Computed values

[ωB97M-V//r2SCAN+rVV10] fluorinated α-Al₂O₃(0001) with 15.3 F/nm², reaction Al(hfac)3* → Al vacancy + Al(hfac)3(g) at a top Al atom (originally bonded to 3 O and 3 F), 1.37 nm² cell (remark: not checked against measurements): energy required for desorption of the etch product = 1.25 eV
[ωB97M-V//r2SCAN+rVV10] AlF₃/α-AlF₃(011̄2) with one AlF₃ unit added, reaction Al(HCOO)2* + F* → AlF(HCOO)2(g) at the added Al atom (originally bonded to 5 F), 1.92 nm² cell (remark: not checked against measurements): energy required for desorption of the etch product = 4.27 eV
[r2SCAN+rVV10] m-HfO₂(1̄11) chlorinated to 9.2 Cl per nm², reaction HfI4* → Hf vacancy + HfI4(g) at a top Hf atom (originally bonded to 4 O and 3 Cl), 1.31 nm² cell (remark: not checked against measurements; includes the strain of a crowded layer; may include a rearrangement of the surface): energy required for desorption of the etch product = 1.51 eV